Calculated properties

orthorhombic Ag<sub>5</sub>InLa<sub>12</sub> (Immm); r2SCAN meta-GGA; number of electrons in occupied 5s states per In atom: 1.2; DOS-weighted average of E − E<sub>F</sub> over occupied In 5s states: -5.39 eV; number of electrons in occupied 5p states per In atom: 2.2; DOS-weighted average of E − E<sub>F</sub> over occupied In 5p states: -1.39 eV
La3S5 (P63/mcm); r2SCAN meta-GGA; number of electrons in occupied 5d states per La atom: 1.7; number of electrons in occupied 4f states per La atom: 0.2; DOS-weighted average of E − E<sub>F</sub> over occupied La 4f states: -2.17 eV; number of electrons in occupied 3p states per S atom: 4.6; DOS-weighted average of E − E<sub>F</sub> over occupied S 3p states: -2.72 eV
triclinic C<sub>24</sub>H<sub>26</sub>N<sub>2</sub>O<sub>2</sub>Si<sub>2</sub> (P-1); r2SCAN+rVV10; number of electrons in occupied 2p states per C atom: 2.9; C 2p-band center vs. VBM (occupied states): -4.29 eV; number of electrons in occupied 2p states per O atom: 4.1; O 2p-band center vs. VBM (occupied states): -5.88 eV
hexagonal As<sub>3</sub>CaGeRh<sub>6</sub> (P-6m2); r2SCAN meta-GGA; number of electrons in occupied 4d states per Rh atom: 8.3; DOS-weighted average of E − E<sub>F</sub> over occupied Rh 4d states: -2.86 eV; number of electrons in occupied 4s states per Ge atom: 1.4; DOS-weighted average of E − E<sub>F</sub> over occupied Ge 4s states: -9.85 eV; number of electrons in occupied 4p states per Ge atom: 2.7; DOS-weighted average of E − E<sub>F</sub> over occupied Ge 4p states: -4.66 eV
MoCu2RbBr8 (P-1); r2SCAN+U+rVV10; number of electrons in occupied 4p states per Br atom: 5.4; Br 4p-band center vs. VBM (occupied states): -2.16 eV
tetragonal AsRh<sub>5</sub>Sn (P4/mmm); r2SCAN meta-GGA; number of electrons in occupied 4d states per Rh atom: 8.3; DOS-weighted average of E − E<sub>F</sub> over occupied Rh 4d states: -2.52 eV; number of electrons in occupied 5s states per Sn atom: 1.3; DOS-weighted average of E − E<sub>F</sub> over occupied Sn 5s states: -8.55 eV; number of electrons in occupied 5p states per Sn atom: 2.5; DOS-weighted average of E − E<sub>F</sub> over occupied Sn 5p states: -4.27 eV
monoclinic Ga<sub>3</sub>InPt<sub>2</sub>Sc<sub>2</sub> (Cm); r2SCAN meta-GGA; number of electrons in occupied 3d states per Sc atom: 1.8; DOS-weighted average of E − E<sub>F</sub> over occupied Sc 3d states: -2.09 eV; number of electrons in occupied 5d states per Pt atom: 8.9; DOS-weighted average of E − E<sub>F</sub> over occupied Pt 5d states: -3.86 eV; number of electrons in occupied 5s states per In atom: 1.1; DOS-weighted average of E − E<sub>F</sub> over occupied In 5s states: -6.31 eV
tetragonal MnNiPd<sub>2</sub> (P4/mmm); r2SCAN meta-GGA; number of electrons in occupied 3d states per Mn atom: 5.5; DOS-weighted average of E − E<sub>F</sub> over occupied Mn 3d states: -2.76 eV; number of electrons in occupied 3d states per Ni atom: 8.8; DOS-weighted average of E − E<sub>F</sub> over occupied Ni 3d states: -1.65 eV; number of electrons in occupied 4d states per Pd atom: 9.4; DOS-weighted average of E − E<sub>F</sub> over occupied Pd 4d states: -3.16 eV
orthorhombic BaGaPd (Pbcm); r2SCAN meta-GGA; number of electrons in occupied 5p states per Ba atom: 5.9; DOS-weighted average of E − E<sub>F</sub> over occupied Ba 5p states: -14.15 eV; number of electrons in occupied 4d states per Pd atom: 9.4; DOS-weighted average of E − E<sub>F</sub> over occupied Pd 4d states: -3.27 eV; number of electrons in occupied 4s states per Ga atom: 1.4; DOS-weighted average of E − E<sub>F</sub> over occupied Ga 4s states: -6.27 eV
hexagonal In<sub>3</sub>Y<sub>8</sub>Zn (P6<sub>3</sub>mc); r2SCAN meta-GGA; number of electrons in occupied 4d states per Y atom: 2.1; DOS-weighted average of E − E<sub>F</sub> over occupied Y 4d states: -1.45 eV; number of electrons in occupied 3d states per Zn atom: 9.9; DOS-weighted average of E − E<sub>F</sub> over occupied Zn 3d states: -7.19 eV; number of electrons in occupied 5s states per In atom: 1.2; DOS-weighted average of E − E<sub>F</sub> over occupied In 5s states: -5.80 eV
rhombohedral F<sub>6</sub>HgPb (R-3); r2SCAN meta-GGA; number of electrons in occupied 2p states per F atom: 5.6; F 2p-band center vs. VBM (occupied states): -2.06 eV
tetragonal As<sub>3</sub>Ca<sub>2</sub>O<sub>2</sub>Sc<sub>4</sub> (I4/mmm); r2SCAN meta-GGA; number of electrons in occupied 3d states per Sc atom: 1.7; DOS-weighted average of E − E<sub>F</sub> over occupied Sc 3d states: -3.13 eV; number of electrons in occupied 4s states per As atom: 1.6; DOS-weighted average of E − E<sub>F</sub> over occupied As 4s states: -11.69 eV; number of electrons in occupied 4p states per As atom: 4.4; DOS-weighted average of E − E<sub>F</sub> over occupied As 4p states: -3.59 eV
triclinic Cu<sub>2</sub>SSe<sub>3</sub>SnZn (P1); r2SCAN meta-GGA; number of electrons in occupied 5p states per Sn atom: 2.0; number of electrons in occupied 4p states per Se atom: 4.8; Se 4p-band center vs. VBM (occupied states): -3.71 eV; number of electrons in occupied 3p states per S atom: 4.9; S 3p-band center vs. VBM (occupied states): -4.28 eV
orthorhombic Ag<sub>3</sub>GaLa (Cmcm); r2SCAN meta-GGA; number of electrons in occupied 4s states per Ga atom: 1.3; DOS-weighted average of E − E<sub>F</sub> over occupied Ga 4s states: -6.54 eV; number of electrons in occupied 4p states per Ga atom: 2.6; DOS-weighted average of E − E<sub>F</sub> over occupied Ga 4p states: -2.25 eV
In2USnTe4 (P2/m); r2SCAN+rVV10; number of electrons in occupied 5s states per Sn atom: 1.9; DOS-weighted average of E − E<sub>F</sub> over occupied Sn 5s states: -6.05 eV; number of electrons in occupied 5p states per Sn atom: 1.9; number of electrons in occupied 5s states per Te atom: 1.7; DOS-weighted average of E − E<sub>F</sub> over occupied Te 5s states: -11.22 eV; number of electrons in occupied 5p states per Te atom: 4.3
Y4Pd2In5 (P2/m); r2SCAN meta-GGA; number of electrons in occupied 5p states per In atom: 2.2; DOS-weighted average of E − E<sub>F</sub> over occupied In 5p states: -2.36 eV
monoclinic GeLiO<sub>5</sub>Ta (P2<sub>1</sub>/c); r2SCAN meta-GGA; number of electrons in occupied 2p states per O atom: 5.0; O 2p-band center vs. VBM (occupied states): -2.26 eV
tetragonal Ga<sub>4</sub>La<sub>2</sub>Ni<sub>3</sub>Pd (P-4m2); r2SCAN meta-GGA; number of electrons in occupied 5d states per La atom: 2.2; DOS-weighted average of E − E<sub>F</sub> over occupied La 5d states: -2.57 eV; number of electrons in occupied 4f states per La atom: 0.2; DOS-weighted average of E − E<sub>F</sub> over occupied La 4f states: -1.70 eV; number of electrons in occupied 3d states per Ni atom: 8.9; DOS-weighted average of E − E<sub>F</sub> over occupied Ni 3d states: -1.76 eV
Mn6GeSi (P4/mmm); r2SCAN meta-GGA; number of electrons in occupied 3d states per Mn atom: 5.8; DOS-weighted average of E − E<sub>F</sub> over occupied Mn 3d states: -2.76 eV; number of electrons in occupied 4s states per Ge atom: 1.5; DOS-weighted average of E − E<sub>F</sub> over occupied Ge 4s states: -10.01 eV; number of electrons in occupied 4p states per Ge atom: 3.4; DOS-weighted average of E − E<sub>F</sub> over occupied Ge 4p states: -4.36 eV
triclinic Ag<sub>5</sub>Au<sub>4</sub>Sb (P-1); r2SCAN meta-GGA; number of electrons in occupied 4d states per Ag atom: 9.9; DOS-weighted average of E − E<sub>F</sub> over occupied Ag 4d states: -4.75 eV; number of electrons in occupied 5d states per Au atom: 9.8; DOS-weighted average of E − E<sub>F</sub> over occupied Au 5d states: -4.43 eV; number of electrons in occupied 5s states per Sb atom: 1.9; DOS-weighted average of E − E<sub>F</sub> over occupied Sb 5s states: -9.51 eV
trigonal GaO<sub>6</sub>ScTe (P-31c); r2SCAN meta-GGA; number of electrons in occupied 5s states per Te atom: 0.7; Te 5s-band center vs. VBM (occupied states): -9.05 eV; number of electrons in occupied 5p states per Te atom: 1.2; Te 5p-band center vs. VBM (occupied states): -5.09 eV; number of electrons in occupied 2p states per O atom: 5.0; O 2p-band center vs. VBM (occupied states): -2.25 eV
SrCu2Zn (R-3m); r2SCAN meta-GGA; number of electrons in occupied 3d states per Cu atom: 9.8; DOS-weighted average of E − E<sub>F</sub> over occupied Cu 3d states: -3.15 eV; number of electrons in occupied 3d states per Zn atom: 10; DOS-weighted average of E − E<sub>F</sub> over occupied Zn 3d states: -7.43 eV
Li3PaZr2Se6 (C2/m); r2SCAN meta-GGA; number of electrons in occupied 6d states per Pa atom: 2.7; number of electrons in occupied 5f states per Pa atom: 1.8; DOS-weighted average of E − E<sub>F</sub> over occupied Pa 5f states: -1.31 eV; number of electrons in occupied 4d states per Zr atom: 2.9; DOS-weighted average of E − E<sub>F</sub> over occupied Zr 4d states: -3.01 eV; number of electrons in occupied 4p states per Se atom: 4.7
hexagonal As<sub>3</sub>Pd<sub>6</sub>Sr<sub>2</sub> (P-62m); r2SCAN meta-GGA; number of electrons in occupied 4d states per Pd atom: 9.4; DOS-weighted average of E − E<sub>F</sub> over occupied Pd 4d states: -2.98 eV; number of electrons in occupied 4s states per As atom: 1.7; DOS-weighted average of E − E<sub>F</sub> over occupied As 4s states: -11.65 eV; number of electrons in occupied 4p states per As atom: 3.8; DOS-weighted average of E − E<sub>F</sub> over occupied As 4p states: -3.79 eV